DFT results

[r2SCAN ΔSCF on r2SCAN+rVV10 geometries] (101)-oriented α-cristobalite SiO2 with 4.9 × 10¹⁴ surface OCH3 groups/cm², S atom (in C2H5S; bonded to C, and to C of the surface; accepting an H bond from O) of reacted EtSH (split into C3H8S (with CH3 from the slab, with no bond to the surface) and H (on O)), areal coverage of 0.61 per square nanometer (remark: not checked against measurements; other products may be lower): S 2p3/2 core-level shift (CLS) referenced to S bonded to H and C in gas-phase C2H5SH = -1.06 eV, initial-state part of the S 2p3/2 shift (relative to S bonded to H and C in gaseous EtSH) = 0.06 eV, final-state (screening) part of the S 2p3/2 shift (relative to S bonded to H and C in gaseous EtSH) = -1.12 eV
[HSE06 on r2SCAN+rVV10 geometries] P21/c Hf0.5Zr0.5O2, +3% biaxial strain relative to the polar phase's (011) plane, lowest-energy orientation for this phase, one Hf16Zr16O64 SQS cell (remark: not checked against measurements): relative energy with respect to the ferroelectric Pca2_1 film = -5.9 meV per formula unit
[ωB97M-V/C-PCM//B3LYP-D4 with no outer waters] reaction [Ru(OH)4(H2O)2] + C5H8O2 ⇌ [Ru(C5H7O2)(OH)3(H2O)] + 2 H2O in aqueous solution, ligand, in any protonation state: acetylacetonate (remark: not checked against measurements, and ωB97M-V/SMD's mean absolute error on binding constants is 9.3 log units): log K value for the reaction at 25 °C = 9.3
[r2SCAN+rVV10] F adsorbed on clean Si(111)-2×2 (adatom and rest-atom structure), 5.2 atoms/nm², removal of one surface atom as SiF4(g), periodic surface cell, 1.53 nm² in area (remark: not checked against measurements; a rebuilt layer, which a real surface needn't reach; an upper bound): removal energy at the easiest site found, with any ligands taken from the surface = 2.31 eV
[DFT (r2SCAN)] alpha-Al2O3 [R-3c, rhombohedral], La–F defect pair (LaAl–FO), charge -1, atom: O with 3 Al at 1.83 to 1.86 Å, 1 F at 2.22 Å and 1 La at 2.59 Å, 2.2 Å from the defect: net Bader charge on O in the ground state = -1.62 e, defect-induced change in the Bader charge on oxygen = 0.05 e
[PBE0-D3(BJ) on r2SCAN+rVV10 geometries] amorphous La2Hf2O7, reaction Hf-O + H2O → Hf-OH + H-O of one molecule with one Hf-O bond, lowest found in a search over such bonds (remark: the same calculation in r2SCAN+rVV10 missed its lab check on reaction energies; a learned potential made the glass; the search is unsure in glasses with a metal; may be too high, as the bonds picked for it gave no value; the attacked bond doesn't fully break; the energy may include a settling of the glass): overall reaction energy from the free gas molecule and guest-free glass to the product (negative if downhill) = -0.57 eV
[r2SCAN ΔSCF] AlN, Li–Ge defect pair (LiAl–GeAl), charge -1, atom: Ge with 4 N at 1.82 to 1.90 Å, part of the defect (remark: such values missed their lab check): Ge 2p binding energy minus that of germanium substituting for aluminum in charge state +1 = -1.18 eV, Ge 2p BE shift due to initial-state effects, relative to the Ge-on-Al defect at q = +1 = -1.18 eV, final-state contribution to the Ge 2p core-level shift relative to Ge on the Al site in charge state +1 = 0.00 eV
[LAK on r2SCAN geometries] amorphous In-Ga oxide (In:Ga = 1:2), O atom (bonded to 3 Ga at 1.86 to 1.92 Å), defect-free, quenched sample 5 (remark: such values missed their lab check; a learned potential made the glass): C_Q (e²qQ/h) of ¹⁷O = 6.23 MHz
[RPBE-D3//r2SCAN+rVV10] MgCp2 adsorbed on fluorinated rutile SnO2(110), with 4.7 terminal F and 4.7 bridging F per nm², coverage 0.78 per nm², reacted: its Mg on 2 F and 1 O, rearranged, and in the adsorbate 6 Mg-C bonds opened and 1 C-C bond formed (remark: not checked against measurements; electrons probably enter the slab's conduction band, so it's sensitive to the cell and method; depends on the slab's thickness; other products may be lower): reactive adsorption energy relative to the gas-phase molecule (negative = exothermic) = -3.42 eV
[hybrid DFT (HSE06)] 3C-SiC [F-43m, cubic], Au replacing Si (AuSi), 3C polytype, charge -2, spin 1/2, about Cs symmetry, nucleus: Si with 4 C at 1.81 to 1.90 Å, 4.99 Å from the atom with the most spin (remark: the isotropic part lacks core polarization): eigenvalue of A(²⁹Si) closest to zero = -10.6 MHz, ²⁹Si A-tensor principal component of second-largest magnitude = -10.6 MHz, ²⁹Si principal hyperfine coupling constant of largest magnitude = -13.1 MHz
[PBE0-D3(BJ)/SMD//B3LYP-D4] aqueous-phase rupture of the Si–H bond of Si(OH)3-H by the OH⁻ anion, with the N(CH3)4⁺ cation, 1 M pre-complexed etchant, +3 explicit H2O, associative route (remark: this method missed its lab check; the change with temperature is unreliable; B3LYP-D4 and ωB97M-V disagree, so the saddle may be misplaced): base-10 logarithm of the per-bond Eyring rate in s⁻¹ at 80 °C and a pre-associated etchant concentration of 1 mol L⁻¹ = 4.5
[B3LYP-D4/C-PCM] sixth intermediate in the aqueous cleavage of the Si-N bond of Si(NHSiH3)(NH2)2-NH2 (a cluster model of silicon nitride) by two HF, 3 further explicit waters, etchant at 1 mol/L, its parts already together, associative path; at this point: adduct: d(Si–N) for the bond to the leaving group = 1.963 Å